HSE06 on r²SCAN geometries predicts that an O atom (bonded to 3 In; to 3 In and 1 Ga without the defect; 1.91 Å from the defect) at an O vacancy holding one H (charge +1; as H on metal; the missing O was bonded to 2 In and 2 Ga; nearest metals In at 1.9 Å, Ga at 2.0 Å, In at 2.1 Å, Ga at 2.9 Å and Ga at 3.6 Å) in amorphous ternary oxide containing indium and gallium in a mole ratio of 2 to 1 (remark: such values missed their lab check; a learned potential made the glass; includes a lasting rearrangement of the glass; the sign means little, as η is near 1) has a ¹⁷O QCC (C_Q) of 4.59 MHz. LAK on r²SCAN geometries gives an O atom (bonded to 2 Ga and 1 Zn; 3.43 Å from the defect) at an O vacancy holding one H (charge -1; as H on metal; the missing O was bonded to 2 In, 1 Ga and 1 Zn; nearest metals Ga at 2.1 Å, In at 2.2 Å, Zn at 2.2 Å, In at 2.4 Å and Zn at 3.2 Å) in a-InGaZnO (In:Ga:Zn = 1:3:2) (remark: such values missed their lab check; a learned potential made the glass; it may ionize in a larger cell; metals trap two of the electrons, and in HSE06 such forms are almost never as stable as charge +1; the sign means little, as η is near 1) a ¹⁷O QCC (C_Q) of -2.78 MHz. r²SCAN predicts that an O atom (bonded to 1 In, 1 Ga and 2 Zn at 1.86 to 2.15 Å) in a-InGaZnO (In:Ga:Zn = 1:2:1) (quenched structure 5, no defects) (remark: such values missed their lab check; a learned potential made the glass) has a ¹⁷O QCC (C_Q) of -2.89 MHz and a quadrupole asymmetry parameter η of 0.65. HSE06 on r²SCAN geometries predicts that an O atom (bonded to 1 In, 1 Ga and 1 Zn; 2.85 Å from the defect) at an O vacancy (charge +2; the missing O was bonded to 2 Ga and 1 Zn; nearest metals Zn at 2.2 Å, In at 2.5 Å, Ga at 2.7 Å, Ga at 3.0 Å and Zn at 3.2 Å) in a-InGaZnO (In:Ga:Zn = 2:3:1) (remark: such values missed their lab check; a learned potential made the glass) has a ¹⁷O QCC (C_Q) of 6.35 MHz. LAK on r²SCAN geometries gives an O atom (bonded to 1 Ga and 3 Zn; 2.77 Å from the defect) at an O vacancy holding one H (charge -1; as H on metal; the missing O was bonded to 1 In, 1 Ga and 1 Zn; nearest metals Ga at 1.8 Å, Zn at 1.9 Å, Zn at 2.5 Å, In at 2.7 Å and Ga at 3.6 Å) in a-InGaZnO (In:Ga:Zn = 2:1:2) (remark: such values missed their lab check; a learned potential made the glass; it may ionize in a larger cell; metals trap two of the electrons, and in HSE06 such forms are almost never as stable as charge +1) a ¹⁷O QCC (C_Q) of -3.48 MHz. HSE06 on r²SCAN geometries predicts that an O atom (bonded to 2 In and 1 Ga at 1.97 to 2.06 Å) in amorphous ternary oxide containing indium and gallium in a mole ratio of 1 to 1 (quenched structure 5, no defects) (remark: such values missed their lab check; a learned potential made the glass) has a ¹⁷O QCC (C_Q) of 4.33 MHz. r²SCAN predicts that an O atom (bonded to 2 Ga and 1 Zn; 3.92 Å from the defect) at an O vacancy holding one H (charge +1; as H on metal; the missing O was bonded to 1 Ga and 2 Zn; nearest metals Ga at 1.7 Å, Zn at 2.0 Å, Zn at 2.1 Å, Ga at 3.0 Å and Zn at 3.4 Å) in amorphous ternary oxide containing gallium and zinc in a mole ratio of 1 to 2 (remark: such values missed their lab check; a learned potential made the glass) has a ¹⁷O QCC (C_Q) of 4.46 MHz and a quadrupole asymmetry parameter η of 0.50. HSE06 on r²SCAN geometries predicts that an O atom (bonded to 4 Zn; 3.94 Å from the defect) at interstitial H (charge -1; as a hydroxyl; nearest metals Zn at 2.3 Å, Zn at 2.7 Å, Zn at 2.7 Å, Ga at 2.8 Å and In at 2.8 Å) in a-InGaZnO (In:Ga:Zn = 1:1:4) (remark: such values missed their lab check; a learned potential made the glass; metals trap two of the electrons, and in HSE06 such forms are almost never as stable as charge +1; includes a lasting rearrangement of the glass) has a ¹⁷O QCC (C_Q) of -1.10 MHz. LAK on r²SCAN geometries gives an O atom (bonded to 3 In and 1 Zn; 2.80 Å from the defect) at interstitial H (charge -1; as a hydroxyl; nearest metals Zn at 2.4 Å, In at 2.5 Å, Zn at 2.7 Å, In at 2.8 Å and In at 3.0 Å) in a-InGaZnO (In:Ga:Zn = 4:1:1) (remark: such values missed their lab check; a learned potential made the glass; it may ionize in a larger cell; metals trap two of the electrons, and in HSE06 such forms are almost never as stable as charge +1) a ¹⁷O QCC (C_Q) of 3.49 MHz. HSE06 on r²SCAN geometries predicts that an O atom (bonded to 3 In and 1 Ga; 3.02 Å from the defect) at an O vacancy holding two H (charge +2; as one H on metal and a hydroxyl; the missing O was bonded to 3 In and 1 Zn; nearest metals In at 2.1 Å, In at 2.2 Å, Zn at 2.7 Å, In at 2.7 Å and Zn at 2.9 Å) in amorphous In-Ga-Zn oxide (In:Ga:Zn = 3:1:1) (remark: such values missed their lab check; a learned potential made the glass) has a ¹⁷O QCC (C_Q) of -1.30 MHz. HSE06 on r²SCAN geometries predicts that an O atom (bonded to 1 In and 3 Zn; 2.86 Å from the defect) at interstitial H (charge -1; as a hydroxyl; nearest metals Zn at 2.3 Å, Zn at 2.3 Å, Zn at 2.5 Å, Zn at 2.5 Å and In at 2.6 Å) in amorphous In-Zn oxide (In:Zn = 1:5) (remark: such values missed their lab check; a learned potential made the glass; it may ionize in a larger cell; metals trap two of the electrons, and in HSE06 such forms are almost never as stable as charge +1) has a ¹⁷O QCC (C_Q) of 2.70 MHz. LAK on r²SCAN geometries predicts that an O atom (bonded to 1 In and 3 Ga; 2.31 Å from the defect) at an O vacancy (charge +2; the missing O was bonded to 1 In and 2 Ga; nearest metals Ga at 2.1 Å, Ga at 2.3 Å, In at 2.4 Å, Ga at 3.1 Å and Ga at 3.2 Å) in amorphous ternary oxide containing indium and gallium in a mole ratio of 1 to 5 (remark: such values missed their lab check; a learned potential made the glass; includes a lasting rearrangement of the glass) has a ¹⁷O QCC (C_Q) of 4.30 MHz. LAK on r²SCAN geometries gives an O atom (bonded to 1 In and 2 Zn; 3.65 Å from the defect) at an O vacancy with one H 3.8 Å away (charge -1; as H on metal; the missing O was bonded to 3 In and 1 Zn; the metals nearest to the vacant site are Zn at 1.8 Å, In at 1.8 Å, In at 2.2 Å, Zn at 2.9 Å and In at 3.2 Å) in amorphous ternary oxide containing indium and zinc in a mole ratio of 2 to 1 (remark: such values missed their lab check; a learned potential made the glass; it may ionize in a larger cell; metals trap two of the electrons, and in HSE06 such forms are almost never as stable as charge +1) a ¹⁷O QCC (C_Q) of 3.56 MHz. r²SCAN gives an O atom (bonded to 2 Ga and 1 Zn; 3.48 Å from the defect) at an O vacancy holding one H (charge +1; as H on metal; the missing O was bonded to 2 Ga and 1 Zn; nearest metals Ga at 1.8 Å, Ga at 2.7 Å, Zn at 3.0 Å, Zn at 3.5 Å and Ga at 3.6 Å) in amorphous ternary oxide containing gallium and zinc in a mole ratio of 1 to 1 (remark: such values missed their lab check; a learned potential made the glass) a ¹⁷O QCC (C_Q) of 5.32 MHz and a quadrupole asymmetry parameter η of 0.68. LAK on r²SCAN geometries gives an O atom (bonded to 1 In, 1 Ga and 2 Zn; 2.97 Å from the defect) at an O vacancy with one H 2.3 Å away (charge -1; as H on metal; the missing O was bonded to 1 Ga and 3 Zn; the metals nearest to the vacant site are Ga at 1.5 Å, Zn at 1.7 Å, Zn at 1.7 Å, Zn at 2.6 Å and In at 3.4 Å) in a-InGaZnO (In:Ga:Zn = 1:3:6) (remark: such values missed their lab check; a learned potential made the glass; metals trap two of the electrons, and in HSE06 such forms are almost never as stable as charge +1) a ¹⁷O QCC (C_Q) of -3.19 MHz. HSE06 on r²SCAN geometries gives an O atom (bonded to 2 Ga and 1 Zn; 3.45 Å from the defect) at an O vacancy holding one H (charge +1; as H on metal; the missing O was bonded to 2 Ga and 1 Zn; nearest metals Ga at 1.8 Å, Ga at 2.2 Å, Zn at 2.4 Å, Ga at 2.9 Å and Ga at 3.1 Å) in amorphous ternary oxide containing gallium and zinc in a mole ratio of 5 to 1 (remark: such values missed their lab check; a learned potential made the glass) a ¹⁷O QCC (C_Q) of -5.57 MHz. r²SCAN predicts that an O atom (bonded to 3 In; 3.36 Å from the defect) at an O vacancy holding one H (charge +1; as H on metal; the missing O was bonded to 3 In; nearest metals In at 1.9 Å, In at 2.1 Å, In at 2.3 Å, In at 3.1 Å and Ga at 3.3 Å) in a-InGaZnO (In:Ga:Zn = 2:1:1) (remark: such values missed their lab check; a learned potential made the glass) has a ¹⁷O QCC (C_Q) of 3.58 MHz and a quadrupole asymmetry parameter η of 0.42. LAK on r²SCAN geometries gives an O atom (bonded to 4 In; 3.65 Å from the defect) (the higher in coupling of 2 such) at interstitial H (charge -1; as a hydroxyl; nearest metals In at 2.5 Å, In at 2.6 Å, In at 2.6 Å, In at 2.7 Å and In at 3.0 Å) in In₂O₃ with an amorphous structure (remark: such values missed their lab check; a learned potential made the glass; it may ionize in a larger cell; metals trap two of the electrons, and in HSE06 such forms are almost never as stable as charge +1; includes a lasting rearrangement of the glass) a ¹⁷O QCC (C_Q) of 1.64 MHz. r²SCAN predicts that an O atom (bonded to 1 Ga and 2 Zn; 3.18 Å from the defect) at an O vacancy holding one H (charge -1; as H on metal; the missing O was bonded to 5 Zn; nearest metals Zn at 2.0 Å, Zn at 2.0 Å, Zn at 2.2 Å, Zn at 2.4 Å and Zn at 2.5 Å) in amorphous ternary oxide containing gallium and zinc in a mole ratio of 1 to 5 (remark: such values missed their lab check; a learned potential made the glass; it may ionize in a larger cell; metals trap two of the electrons, and in HSE06 such forms are almost never as stable as charge +1) has a ¹⁷O QCC (C_Q) of 4.52 MHz and a quadrupole asymmetry parameter η of 0.21. r²SCAN gives an O atom (bonded to 1 In, 1 Ga and 1 Zn; 3.85 Å from the defect) at an O vacancy holding one H (charge -1; as H on metal; the missing O was bonded to 1 In, 1 Ga and 2 Zn; nearest metals Ga at 1.7 Å, Zn at 1.9 Å, Zn at 1.9 Å, In at 2.6 Å and Ga at 3.2 Å) in amorphous In-Ga-Zn oxide (In:Ga:Zn = 4:2:3) (remark: such values missed their lab check; a learned potential made the glass; metals trap two of the electrons, and in HSE06 such forms are almost never as stable as charge +1) a ¹⁷O QCC (C_Q) of 4.14 MHz and a quadrupole asymmetry parameter η of 0.76. r²SCAN gives an O atom (bonded to 3 Ga at 1.87 to 2.05 Å) in Ga₂O₃ with an amorphous structure (quenched structure 5, no defects) (remark: such values missed their lab check; a learned potential made the glass) a ¹⁷O QCC (C_Q) of -4.25 MHz and a quadrupole asymmetry parameter η of 0.40. LAK on r²SCAN geometries gives an O atom (bonded to 2 In and 2 Zn; 3.61 Å from the defect) at an O vacancy with one H 4.0 Å away (charge +1; as H on metal; the missing O was bonded to 1 In and 2 Zn; the metals nearest to the vacant site are Zn at 1.8 Å, In at 2.2 Å, Zn at 2.3 Å, In at 2.8 Å and Ga at 3.1 Å) in amorphous InGaZnO4 (cooled at 270 K/ps) (remark: such values missed their lab check; a learned potential made the glass; includes a lasting rearrangement of the glass; the sign means little, as η is near 1) a ¹⁷O QCC (C_Q) of 4.00 MHz. HSE06 on r²SCAN geometries gives an O atom (bonded to 3 In and 1 Zn; 3.72 Å from the defect) at interstitial H (charge -1; as H on metal; nearest metals Zn at 1.7 Å, Zn at 1.7 Å, Zn at 2.1 Å, In at 3.4 Å and Zn at 3.5 Å) in amorphous ternary oxide containing indium and zinc in a mole ratio of 1 to 1 (remark: such values missed their lab check; a learned potential made the glass; usually not the lowest form at this charge; includes a lasting rearrangement of the glass; the sign means little, as η is near 1) a ¹⁷O QCC (C_Q) of -2.44 MHz. HSE06 on r²SCAN geometries predicts that an O atom (bonded to 4 In; 2.65 Å from the defect) at an O vacancy holding two H (charge 0; as two H on metals; the missing O was bonded to 4 In; nearest metals In at 2.2 Å, In at 2.2 Å, In at 2.2 Å, In at 2.4 Å and In at 3.7 Å) in amorphous In-Ga oxide (In:Ga = 3:1) (remark: such values missed their lab check; a learned potential made the glass) has a ¹⁷O QCC (C_Q) of 3.17 MHz. r²SCAN gives an O atom (bonded to 4 Zn; 3.85 Å from the defect) at interstitial H (charge -1; as a hydroxyl; nearest metals Zn at 2.2 Å, Zn at 2.4 Å, Zn at 2.5 Å, Zn at 2.5 Å and Zn at 2.6 Å) in amorphous In-Zn oxide (In:Zn = 1:2) (remark: such values missed their lab check; a learned potential made the glass; it may ionize in a larger cell; metals trap two of the electrons, and in HSE06 such forms are almost never as stable as charge +1; includes a lasting rearrangement of the glass) a ¹⁷O QCC (C_Q) of 1.76 MHz and a quadrupole asymmetry parameter η of 0.26. HSE06 on r²SCAN geometries predicts that an O atom (bonded to 1 In, 1 Ga and 1 Zn; 2.68 Å from the defect) at interstitial H (charge -1; as a hydroxyl; nearest metals Zn at 2.4 Å, Zn at 2.5 Å, Zn at 2.6 Å, Zn at 2.7 Å and In at 2.8 Å) in a-InGaZnO (In:Ga:Zn = 1:1:2) (remark: such values missed their lab check; a learned potential made the glass; it may ionize in a larger cell; metals trap two of the electrons, and in HSE06 such forms are almost never as stable as charge +1) has a ¹⁷O QCC (C_Q) of -5.58 MHz. HSE06 on r²SCAN geometries gives an O atom (bonded to 3 Ga at 1.84 to 1.95 Å) in amorphous ternary oxide containing gallium and zinc in a mole ratio of 2 to 1 (quenched structure 5, no defects) (remark: such values missed their lab check; a learned potential made the glass) a ¹⁷O QCC (C_Q) of 6.05 MHz. r²SCAN predicts that an O atom (bonded to 1 In and 2 Zn; to 1 In and 3 Zn without the defect; 3.06 Å from the defect) at an O vacancy with one H 3.0 Å away (charge -1; as H on metal; the missing O was bonded to 1 In and 3 Zn; the metals nearest to the vacant site are Zn at 1.4 Å, Zn at 1.5 Å, In at 2.1 Å, Zn at 2.5 Å and Zn at 3.2 Å) in amorphous ternary oxide containing indium and zinc in a mole ratio of 1 to 3 (remark: such values missed their lab check; a learned potential made the glass; it may ionize in a larger cell; metals trap two of the electrons, and in HSE06 such forms are almost never as stable as charge +1) has a ¹⁷O QCC (C_Q) of 3.54 MHz and a quadrupole asymmetry parameter η of 0.30. LAK on r²SCAN geometries gives an O atom (bonded to 3 In and 1 Zn; 3.17 Å from the defect) at an O vacancy holding one H (charge +1; as H on metal; the missing O was bonded to 3 In and 1 Zn; nearest metals In at 2.0 Å, Zn at 2.3 Å, In at 2.4 Å, In at 2.5 Å and Zn at 2.8 Å) in a-InGaZnO (In:Ga:Zn = 2:1:3) (remark: such values missed their lab check; a learned potential made the glass) a ¹⁷O QCC (C_Q) of 2.45 MHz. LAK on r²SCAN geometries predicts that an O atom (bonded to 1 In, 2 Ga and 1 Zn; 3.21 Å from the defect) at interstitial H (charge -1; as a hydroxyl; nearest metals Zn at 2.4 Å, Ga at 2.5 Å, In at 2.6 Å, Zn at 2.7 Å and Zn at 2.7 Å) in a-InGaZnO (In:Ga:Zn = 1:4:1) (remark: such values missed their lab check; a learned potential made the glass; it may ionize in a larger cell; metals trap two of the electrons, and in HSE06 such forms are almost never as stable as charge +1) has a ¹⁷O QCC (C_Q) of 3.74 MHz. LAK on r²SCAN geometries gives an O atom (bonded to 1 In and 2 Zn; 3.92 Å from the defect) at an O vacancy holding two H (charge +2; as one H on metal and a hydroxyl; the missing O was bonded to 3 In; nearest metals In at 1.9 Å, In at 2.2 Å, In at 2.7 Å, In at 3.1 Å and In at 3.3 Å) in amorphous ternary oxide containing indium and zinc in a mole ratio of 5 to 1 (remark: such values missed their lab check; a learned potential made the glass) a ¹⁷O QCC (C_Q) of 3.81 MHz. HSE06 on r²SCAN geometries gives an O atom (bonded to 3 In and 1 Zn; 3.84 Å from the defect) at interstitial H (charge -1; as a hydroxyl; nearest metals In at 2.4 Å, In at 2.7 Å, In at 2.8 Å, Ga at 2.9 Å and In at 3.4 Å) in amorphous In-Ga-Zn oxide (In:Ga:Zn = 10:1:1) (remark: such values missed their lab check; a learned potential made the glass; the structure isn't a minimum in HSE06; it may ionize in a larger cell; metals trap two of the electrons, and in HSE06 such forms are almost never as stable as charge +1; includes a lasting rearrangement of the glass) a ¹⁷O QCC (C_Q) of 3.70 MHz.